* titanium disilicide (space group Cmcm), sulfur trapped by the titanium vacancy, S coordination: 8 Si, incl. E_f(V_Ti) vs. elemental Ti, S source: S₂ gas: r2SCAN (remark: not checked against measurements) solution energy (without zero-point energy) 4.15 eV, solution energy (with zero-point energy) 4.18 eV